DFT results

DFT-r2SCAN predicts that an additional B atom in a-Al60Ti40 (in one cell, at the most stable site, with nearby atoms Al 2.19, Al 2.22, Al 2.25, Al 2.32, Ti 2.35, Ti 2.41, Ti 2.44, Ti 2.64 Å away, without zero-point energy) (remark: not checked against measurements; a learned potential made the glass) has a solution energy at the most stable site (per atom, from α-rhombohedral B) of -1.04 eV.
RPBE on rescaled r2SCAN geometries gives an extra N atom in amorphous W4N (mean over cells, without zero-point energy) (remark: not checked against measurements; the glass itself settled at a site, which makes this unsure; a learned potential made the glass) a solution energy at the most stable site (per atom, from N2 gas) of -0.85 eV.